Calculated properties

crystal	system	method	remark	result
gaseous InH2(OH2)	name: aquadihydridoindium	binary-encounter-Bethe (BEB) theory on G0W0 levels//ωB97X-D3(BJ)	not checked against measurements	electron-impact TICS at 8 eV 0.229 Å²; electron-impact TICS at 10 eV 0.693 Å²; electron-impact TICS at 12 eV 1.38 Å²; electron-impact TICS at 15 eV 2.45 Å²; electron-impact TICS at 20 eV 4.03 Å²; electron-impact TICS at 30 eV 6.19 Å²
gaseous Cu(acac)(NCMe)	name: (acetonitrile)(acetylacetonato)copper	binary-encounter-Bethe (BEB) theory on Hartree-Fock orbitals with an ωB97M-V threshold	not checked against measurements; its ionization threshold is unsure	electron-impact TICS at 8 eV 0.122 Å²; electron-impact TICS at 10 eV 0.730 Å²; electron-impact TICS at 12 eV 1.38 Å²
gaseous Mo(NH3)	name: amminemolybdenum	binary-encounter-Bethe (BEB) theory on G0W0 levels//ωB97X-D3(BJ)	not checked against measurements; a ground state's spin is unsure	electron-impact TICS at 8 eV 1.36 Å²; electron-impact TICS at 10 eV 3.05 Å²; electron-impact TICS at 12 eV 4.44 Å²; electron-impact TICS at 15 eV 6.15 Å²; electron-impact TICS at 20 eV 8.23 Å²; electron-impact TICS at 30 eV 10.6 Å²
gaseous RuI(CO)4	name: tetracarbonyliodoruthenium	binary-encounter-Bethe (BEB) theory on G0W0 levels//ωB97X-D3(BJ)	not checked against measurements	electron-impact TICS at 8 eV 0.0336 Å²; electron-impact TICS at 10 eV 0.742 Å²; electron-impact TICS at 12 eV 2.34 Å²; electron-impact TICS at 15 eV 4.74 Å²; electron-impact TICS at 20 eV 8.87 Å²; electron-impact TICS at 30 eV 15.7 Å²
gaseous Sb(NEtMe)2(OH)	name: bis(ethylmethylamido)(hydroxo)antimony	binary-encounter-Bethe (BEB) theory on Hartree-Fock orbitals with an ωB97M-V threshold	not checked against measurements	electron-impact TICS at 8 eV 0.0360 Å²; electron-impact TICS at 10 eV 0.533 Å²; electron-impact TICS at 12 eV 1.32 Å²; electron-impact TICS at 15 eV 3.32 Å²; electron-impact TICS at 20 eV 8.68 Å²; electron-impact TICS at 30 eV 17.0 Å²
gaseous Zr(tBu)(OMe)3	name: (tert-butyl)trimethoxozirconium	binary-encounter-Bethe (BEB) theory on G0W0 levels//ωB97X-D3(BJ)	not checked against measurements	electron-impact TICS at 8 eV 0.0393 Å²; electron-impact TICS at 10 eV 0.484 Å²; electron-impact TICS at 12 eV 1.75 Å²; electron-impact TICS at 15 eV 4.84 Å²; electron-impact TICS at 20 eV 12.0 Å²; electron-impact TICS at 30 eV 22.0 Å²
gaseous RuCp(dmpd)	name: (cyclopentadienyl)(2,4-dimethylpentadienyl)ruthenium	binary-encounter-Bethe (BEB) theory on G0W0 levels//ωB97X-D3(BJ)	not checked against measurements	electron-impact TICS at 8 eV 0.278 Å²; electron-impact TICS at 10 eV 1.99 Å²; electron-impact TICS at 12 eV 4.27 Å²; electron-impact TICS at 15 eV 8.72 Å²; electron-impact TICS at 20 eV 17.1 Å²; electron-impact TICS at 30 eV 28.8 Å²
gaseous ZrO(OH)	name: hydroxooxozirconium	binary-encounter-Bethe (BEB) theory on G0W0 levels//ωB97X-D3(BJ)	not checked against measurements	electron-impact TICS at 8 eV 0.301 Å²; electron-impact TICS at 10 eV 0.774 Å²; electron-impact TICS at 12 eV 1.32 Å²; electron-impact TICS at 15 eV 2.67 Å²; electron-impact TICS at 20 eV 4.55 Å²; electron-impact TICS at 30 eV 6.81 Å²
gaseous Fe(acac)2	name: bis(acetylacetonato)iron	binary-encounter-Bethe (BEB) theory on G0W0 levels//ωB97X-D3(BJ)	not checked against measurements	electron-impact TICS at 8 eV 0.0353 Å²; electron-impact TICS at 10 eV 0.598 Å²; electron-impact TICS at 12 eV 1.77 Å²; electron-impact TICS at 15 eV 4.58 Å²; electron-impact TICS at 20 eV 11.7 Å²; electron-impact TICS at 30 eV 22.6 Å²
gaseous MoOCl(NEt2)	name: chloro(diethylamido)oxomolybdenum	binary-encounter-Bethe (BEB) theory on G0W0 levels//ωB97X-D3(BJ)	not checked against measurements; a ground state's spin is unsure	electron-impact TICS at 8 eV 0.00185 Å²; electron-impact TICS at 10 eV 0.362 Å²; electron-impact TICS at 12 eV 1.12 Å²; electron-impact TICS at 15 eV 3.69 Å²; electron-impact TICS at 20 eV 9.02 Å²; electron-impact TICS at 30 eV 16.6 Å²
gaseous Pt(MeCp)Me2(NH2)	name: amidodimethyl(methylcyclopentadienyl)platinum	binary-encounter-Bethe (BEB) theory on Hartree-Fock orbitals with an ωB97M-V threshold	not checked against measurements	electron-impact TICS at 8 eV 0.00750 Å²; electron-impact TICS at 10 eV 0.877 Å²; electron-impact TICS at 12 eV 1.97 Å²; electron-impact TICS at 15 eV 4.37 Å²; electron-impact TICS at 20 eV 10.1 Å²; electron-impact TICS at 30 eV 18.8 Å²
gaseous InMe(Me-amd)	name: (N,N'-dimethylacetamidinato)(methyl)indium	binary-encounter-Bethe (BEB) theory on G0W0 levels//ωB97X-D3(BJ)	not checked against measurements	electron-impact TICS at 8 eV 0.301 Å²; electron-impact TICS at 10 eV 1.17 Å²; electron-impact TICS at 12 eV 2.32 Å²; electron-impact TICS at 15 eV 4.74 Å²; electron-impact TICS at 20 eV 9.82 Å²; electron-impact TICS at 30 eV 17.1 Å²
gaseous In(NMe2)	name: (dimethylamido)indium	binary-encounter-Bethe (BEB) theory on G0W0 levels//ωB97X-D3(BJ)	not checked against measurements	electron-impact TICS at 8 eV 0.0728 Å²; electron-impact TICS at 10 eV 0.836 Å²; electron-impact TICS at 12 eV 1.64 Å²; electron-impact TICS at 15 eV 3.17 Å²; electron-impact TICS at 20 eV 6.02 Å²; electron-impact TICS at 30 eV 9.95 Å²